Task: estimate the PET-MAD-S 1.6 (machine-learned potential) result for Y7Sc7Te2Se12 (R3) (far pair) (remark: doubtful: the cell, or its vacuum, may be too small for this result).
Answer: interaction energy of the pair (negative for attraction) -0.071 eV

Task: estimate the r²SCAN+D3(BJ)-ATM result for a neutral niobium-on-tungsten antisite defect (next to 4 Mo, 2 Nb and 2 W) in Mo2W3Nb3 (Immm) (32-atom cell).
Answer: density of states within about 0.4 eV of the Fermi level 0.530 states/eV per atom

Task: estimate the DFT-PBEsol result for a (110) slab of Pd8Te (about 12 Å thick, with Ni for the outermost Pd).
Answer: mean distance to the nearest neighbour 2.538 Å, height between the outermost atoms 9.062 Å and distance from a replaced site to the nearest atom of the rest of the film 2.409 Å

Q: What does DFT-r2SCAN give for AuZr3(110) (P4/mmm) (11.3 Å film)?
A: The mean distance to the nearest neighbour is 2.955 Å, the distance between the film's outermost nuclei is 9.073 Å and the shortest distance between two atoms is 2.878 Å.

Q: What does mBEEF give for Ag2GeS3(100) (Imm2) (7.6 Å film) (remark: doubtful: it includes the strain energy of another functional's geometry)?
A: The surface energy is 0.14 J/m².

Q: What does PET-MAD-S 1.6 (machine-learned potential) give for ZnGeN2(11-20) (R3m) (6.4 Å film)?
A: The surface energy is 1.37 J/m².

Task: estimate the TM result for RhIr2(0001) (P-3m1) (13.2 Å film) (remark: doubtful: it includes the strain energy of another functional's geometry).
Answer: surface energy 2.90 J/m²

Q: What does DFT-PBEsol give for BiAgBaS3 (P21/m) (remark: without LO-TO splitting)?
A: The top optical phonon is 260 cm⁻¹.

Task: estimate the DFT-r2SCAN result for zirconium incorporated on the tantalum sublattice in BiTaLi2O6 (R3) (1 in 7).
Answer: theoretical widest gap near the Fermi level 2.137 eV and theoretical gap between filled and empty levels 0.000 eV

Task: estimate the rVV10 result for a neutral hafnium-site vacancy (site 2 of 2) in NbZr2Hf2S10 (P3m1) (45-atom cell) (remark: doubtful: the cells may differ in a second way, such as a distortion that only some of them made, so their differences needn't come from the stated change).
Answer: density of states within about 0.4 eV of the Fermi level 0.175 states/eV per atom

Task: estimate the DFT (LDA) result for a neutral Mo-on-Ti antisite (6-fold site) in Ti2Mo2S7Te (P3m1) (36-atom cell).
Answer: density of states within about 0.4 eV of the Fermi level 0.426 states/eV per atom, spin polarisation near the Fermi level 4.12 % and largest spin moment on one atom 0.311 μB

Q: What does PET-OMAD-S (machine-learned potential) give for La2Mg5Ca(100) (I4/mmm) (5.0 Å film) (remark: doubtful: the cells may differ in a second way, such as a distortion that only some of them made, so their differences needn't come from the stated change)?
A: The surface energy is 0.64 J/m².

Task: estimate the DFT-r2SCAN result for a (11-20) slab of ordered HfSb0.5As0.25P0.25 (about 8 Å thick).
Answer: density of states within about 0.2 eV of the Fermi level 0.556 states/eV per atom

Task: estimate the DFT-PBEsol result for cobalt incorporated on the iron sublattice in Sn3FeLa (I4mm) (1 in 5).
Answer: density of states within about 0.4 eV of the Fermi level 0.562 states/eV per atom

Q: What does DFT-PBEsol give for a neutral C vacancy in Ti2VCN2 (I4mm) (30-atom cell, from the pure elements)?
A: The defect formation energy is 0.78 eV.

Q: What does HSEsol give for the (100) surface of Ti2Ag (I4/mmm) (5.8 Å film)?
A: The work function is 3.60 eV.